compound	symmetry	functional	result
LaYGaGe	Amm2	r2SCAN meta-GGA	net spin moment 0.0 μB per atom
La<sub>4</sub>Zn<sub>2</sub>S	C2/m	r2SCAN meta-GGA	magnitude of C<sub>Q</sub>(S) 1.01 MHz; highest zero-field quadrupole resonance frequency of the S nuclei 0.514 MHz